DFT results

Formula  Space group  Case  Theory  Remark  Result
AlAsS3Se  P1  -  DFT (r2SCAN)  -  crystal density 3.036 g/cm^3; average distance from each atom to its closest neighbor 2.225 angstrom; lattice parameter a 5.726 angstrom; unit-cell edge length b 5.838 angstrom; unit-cell parameter c 6.051 angstrom; mean distance d_avg of the 4 nearest atoms from the Al site 2.301 angstrom
AlPGeS  P3m1  -  HISS  -  calculated bandgap energy 1.79 eV
Te2SeSO8  Cm  (010)-plane biaxial strain: +3%, cell clamped out of plane  DFT (r2SCAN)  -  strain energy 5.280 meV/atom; average in-plane normal stress (+ tensile, − compressive) 1.671 GPa
BeHg3S4  I-42m  -  DFT (r2SCAN)  without LO-TO splitting  highest optical phonon frequency at Γ 490 cm^-1